Simulation summary

1. hcp Ga [P63/mmc]: HSE06 computed E_g 0.00 eV; vs experiment: Ga (Cmce): band gap = 0 eV (a metal, no gap)
2. Ti2PtSiGe [I4/m]: HISS+SOC computed E_g 0.00 eV